Ca2HfO6Ti (P2_1/c) / HSE06 / calculated direct gap Eg^dir: 4.64 eV
Fe5GaNi6 (P-3m1) / r2SCAN / maximum on-site magnetic moment: 3.16 μ_B / μ0M: 1.55 T / abs((N_↑ − N_↓)/(N_↑ + N_↓)) at EF: 59 % / min(E_non-FM) − EFM: 63 meV per magnetic atom
Ba2O6PbTe (C2/m) / r2SCAN+rVV10 / G: 28 GPa / Young's modulus of elasticity: 77 GPa
BaCeTiN3 (P21/c) / HSE06 / calculated bandgap: 1.94 eV
AlBeCuMgS4 (P2_1) / r2SCAN / compression modulus: 80 GPa
GaLiS8Se2Zn8 (P2_1) / r2SCAN / formation enthalpy: -0.98 eV atom⁻¹
BiS2Tl (R-3m) / r2SCAN+rVV10 / formation enthalpy: -0.51 eV atom⁻¹
Ba5Sr2O5(O2)2 (P-1) / r2SCAN / atomic volume: 18.7 A^3/atom